DFT results

formula  symmetry  case  functional  remark  result
Mg5OSe4  I-4m2  -  GGA-PBEsol  -  ε(0) 8
CuCa2Sr  P4mm  -  GGA-PBEsol  -  single-crystal elastic constant C13 15.24 GPa; single-crystal elastic constant C33 34.16 GPa; single-crystal elastic constant C44 14.18 GPa; polarization-averaged intraband plasma energy 3.490 eV; in-plane Drude plasma frequency 3.337 eV; ħω_p,c 3.779 eV
ZnCaO2  P-4m2  -  r2SCAN-L  -  V/N 13 Å³/atom
Hf3ZrO8  P2/m  -  GGA-PBEsol  -  transverse elastic wave velocity in the polycrystal 3.479 km/s; elastic Debye temperature θD 498.0 K
CuPtLa2  Amm2  -  LDA  -  DOS within ~0.2 eV of EF 0.941 states/eV per atom; avg. Fermi velocity vF 3.524 10⁵ m/s
In2ScYN4  R-3m  -  GGA-PBEsol  without LO-TO splitting  maximum zone-center phonon frequency (no LO-TO splitting) 578 1/cm
SrBaGe  F-43m  -  HSE12  -  average electron effective mass 0.91 m0
Cu2In3  P-3m1  -  WC  -  V/N 19 Å³/atom
Pd5NiGeSi2  Amm2  -  GGA-PBEsol  -  V/N 14 Å³/atom
molybdenum dinitride  P63/mmc  at 7.5 GPa  DD-RSH-CAM  -  calculated band gap 1.5 eV
PbHgCu2S4  I-42m  -  r2SCAN+rVV10  -  DOS within ~0.2 eV of EF 0.232 states/eV per atom
SnGaAu2Sr  Imm2  -  OFR2  -  V/N 23 Å³/atom